Computed values

When SrCa2LaPd (P4/mmm) is calculated with r2SCAN, the imaginary dielectric function ε$_2$ (interband only) at 0.5 eV is 57, the imaginary dielectric function ε$_2$ (interband only) at 0.75 eV is 35, the imaginary dielectric function ε$_2$ (interband only) at 1 eV is 23, the imaginary dielectric function ε$_2$ (interband only) at 1.25 eV is 23, the imaginary dielectric function ε$_2$ (interband only) at 1.5 eV is 19 and the imaginary dielectric function ε$_2$ (interband only) at 2 eV is 9.5.

When Mn2N (P42/mnm) is calculated with r2SCAN, the imaginary dielectric function ε$_2$ (interband only) at 0.5 eV is 8.8, the imaginary dielectric function ε$_2$ (interband only) at 0.75 eV is 9.1, the imaginary dielectric function ε$_2$ (interband only) at 1 eV is 17, the imaginary dielectric function ε$_2$ (interband only) at 1.25 eV is 21, the imaginary dielectric function ε$_2$ (interband only) at 1.5 eV is 17 and the imaginary dielectric function ε$_2$ (interband only) at 2 eV is 18.

We ran r2SCAN on Cu$_9$Ag (Pmmm) and found that its imaginary dielectric function ε$_2$ (interband only) at 3 eV is 6.4 and its imaginary dielectric function ε$_2$ (interband only) at 5 eV is 6.5.

We ran r2SCAN on La$_3$Rh$_4$Ge$_4$ (Immm) and found that its imaginary dielectric function ε$_2$ (interband only) at 0.5 eV is 64, its imaginary dielectric function ε$_2$ (interband only) at 0.75 eV is 46, its imaginary dielectric function ε$_2$ (interband only) at 1 eV is 44, its imaginary dielectric function ε$_2$ (interband only) at 1.25 eV is 26, its imaginary dielectric function ε$_2$ (interband only) at 1.5 eV is 20 and its imaginary dielectric function ε$_2$ (interband only) at 2 eV is 13.

When Sr$_3$ScNb$_2$O$_9$ (P$\bar{3}$m1) is calculated with r2SCAN, the imaginary dielectric function ε$_2$ (interband only) at 0.5 eV is 0.50, the imaginary dielectric function ε$_2$ (interband only) at 0.75 eV is 0.12, the imaginary dielectric function ε$_2$ (interband only) at 1 eV is 0.05, the imaginary dielectric function ε$_2$ (interband only) at 1.25 eV is 0.22, the imaginary dielectric function ε$_2$ (interband only) at 1.5 eV is 0.74 and the imaginary dielectric function ε$_2$ (interband only) at 2 eV is 0.28.

We ran r2SCAN+rVV10 on CaZn3Sb3 (P63/m) and found that its imaginary dielectric function ε$_2$ (interband only) at 0.5 eV is 18, its imaginary dielectric function ε$_2$ (interband only) at 0.75 eV is 9.7, its imaginary dielectric function ε$_2$ (interband only) at 1 eV is 8.3, its imaginary dielectric function ε$_2$ (interband only) at 1.25 eV is 7.0, its imaginary dielectric function ε$_2$ (interband only) at 1.5 eV is 7.7 and its imaginary dielectric function ε$_2$ (interband only) at 2 eV is 6.0.

When Pd$_8$GeTe$_2$ (C2/m) is calculated with r2SCAN, the imaginary dielectric function ε$_2$ (interband only) at 0.5 eV is 80, the imaginary dielectric function ε$_2$ (interband only) at 0.75 eV is 43, the imaginary dielectric function ε$_2$ (interband only) at 1 eV is 31, the imaginary dielectric function ε$_2$ (interband only) at 1.25 eV is 24, the imaginary dielectric function ε$_2$ (interband only) at 1.5 eV is 22 and the imaginary dielectric function ε$_2$ (interband only) at 2 eV is 18.

When KHf$_2$S$_4$ (P2/m) is calculated with r2SCAN+rVV10, the imaginary dielectric function ε$_2$ (interband only) at 0.5 eV is 1.0, the imaginary dielectric function ε$_2$ (interband only) at 0.75 eV is 0.19, the imaginary dielectric function ε$_2$ (interband only) at 1 eV is 0.05, the imaginary dielectric function ε$_2$ (interband only) at 1.25 eV is 0.01, the imaginary dielectric function ε$_2$ (interband only) at 1.5 eV is 0.01 and the imaginary dielectric function ε$_2$ (interband only) at 2 eV is 0.05.

When LaRuIn5 (P4/mmm) is calculated with r2SCAN, the imaginary dielectric function ε$_2$ (interband only) at 3 eV is 13 and the imaginary dielectric function ε$_2$ (interband only) at 5 eV is 7.5.

We ran r2SCAN on Rh$_2$InSi (P4/mmm) and found that its imaginary dielectric function ε$_2$ (interband only) at 3 eV is 12 and its imaginary dielectric function ε$_2$ (interband only) at 5 eV is 7.9.

We ran r2SCAN on La$_2$ScNiIr$_2$Sn$_3$ (Amm2) and found that its imaginary dielectric function ε$_2$ (interband only) at 3 eV is 18 and its imaginary dielectric function ε$_2$ (interband only) at 5 eV is 9.9.

When Sr2Pt6Ge3 (P-62m) is calculated with r2SCAN, the imaginary dielectric function ε$_2$ (interband only) at 3 eV is 15 and the imaginary dielectric function ε$_2$ (interband only) at 5 eV is 5.1.